Q: What does r2SCAN give for an In atom (bonded to 6 O; 3.75 Å from the defect) at interstitial H (charge -1; as H on metal; nearest metals Ga at 1.5 Å, In at 2.3 Å, In at 2.9 Å, In at 3.1 Å and In at 3.3 Å) in amorphous InGaZnO_x (In/Ga/Zn molar ratio 2/1/1) (remark: not checked against measurements; a learned potential made the glass; usually not the lowest form at this charge; includes a lasting rearrangement of the glass; without the cell's charged background, about 0.2 eV higher per unit of positive charge; with the core hole its sign may differ)?
A: The initial-state ΔBE(In 1s) vs. the In mean in the defect-free film is 0.59 eV and the initial-state In 1s core-level binding energy shift relative to the same atom in the defect-free structure is 0.20 eV.

Q: What does LAK on r2SCAN geometries give for β-Ga$_2$O$_3$:F (C2/m, [F] = 9.5×10²⁰ cm⁻³, on 1.67% of O sites) (periodic array of neutral dopants, site beside 3 Ga (1 of them tetrahedral), at the undoped r2SCAN lattice, site symmetry m, no spin-orbit coupling) (remark: the same calculation in HSE06 missed its lab check; another form is close in energy, and other methods may prefer it)?
A: The calculated band gap change of the undoped host at the same electron concentration in a jellium background is -0.005 eV, the blue shift of the absorption edge of the undoped host at the same electron concentration in jellium is 1.024 eV, the m*$_e$,opt of the undoped host at matched carrier density with jellium compensation is 0.427 m₀ and the unscreened Drude plasma energy with the dopants replaced by jellium at the same free-electron density is 1.75 eV.

Task: estimate the r2SCAN result for an O atom (bonded to 2 In and 1 Ga; 3.21 Å from the defect) at interstitial H (charge +1; as a hydroxyl; nearest metals In at 2.6 Å, In at 2.6 Å, In at 2.7 Å, Ga at 2.8 Å and Ga at 2.8 Å) in amorphous InGaZnO4 of low density (5.53 g/cm³) (remark: not checked against measurements; a learned potential made the glass; includes a lasting rearrangement of the glass; without the cell's charged background, about 0.2 eV higher per unit of positive charge; with the core hole its sign may differ).
Answer: initial-state ΔBE(O 1s) vs. the O mean in the defect-free film -0.17 eV and initial-state O 1s core-level binding energy shift relative to the same atom in the defect-free structure -0.14 eV

Q: What does LAK on r2SCAN geometries give for an O atom (bonded to 1 In, 1 Ga and 2 Zn; 3.00 Å from the defect) at an O vacancy holding two H (charge +2; as one H on metal and a hydroxyl; the missing O was bonded to 1 Ga and 2 Zn; nearest metals Ga at 1.8 Å, Zn at 1.9 Å, Zn at 2.9 Å, Ga at 3.3 Å and Zn at 3.4 Å) in amorphous InGaZnO_x (In/Ga/Zn molar ratio 1/1/4) (remark: such values missed their lab check; a learned potential made the glass)?
A: The ¹⁷O quadrupolar coupling constant C_Q is 3.79 MHz.

Task: estimate the r2SCAN+rVV10 result for free-standing hexagonal BN monolayer with one N atom replaced by OH (remark: such values missed their lab check).
Answer: (+2/0) charge transition level above the VBM -0.66 eV and absolute (+2/0) transition level (vacuum level = 0) -6.70 eV

Task: estimate the rev-vdW-DF2 result for the cyclic adsorbate cyclo[SiSiSi] on an Ir(111) slab (remark: an adsorbate's atoms are at most weakly bonded to each other).
Answer: shortest Si–Ir bond length between adsorbate and surface 2.37 Å and r$_{max}$(Si–Si), adsorbate-internal bonds 2.90 Å

Q: What does r2SCAN+rVV10 give for the reaction MoO2Cl2 → MoOCl2* + O* at a full inhibitor layer of butanethiol (bound by BuSH → C4H9S* + ½ H2; 5.7 per nm²) on bare ruthenium(0001) (1.57 nm² cell) (remark: not checked against measurements; the inhibitors move aside, over an unknown barrier; the top may be a constrained point on the way into the layer)?
A: The TS energy relative to separated reactants is 1.06 eV and the ΔE$_{TS}$, inhibited minus uninhibited surface, each at its best site is 4.12 eV.

Q: What does LDA give for an antiparallel bilayer of SnSe2 sliding from AbC AcB to AbC BaC stacking (at +4% biaxial strain, sites lettered from the bottom, anions in capitals) (remark: not checked against measurements)?
A: The shear-type domain boundary energy (Frenkel-Kontorova) is 0.929 eV/nm, the tensile domain wall energy γ$_{DW}$ from the Frenkel-Kontorova model is 1.467 eV/nm and the tensile soliton width (Frenkel-Kontorova model) is 3.31 nm.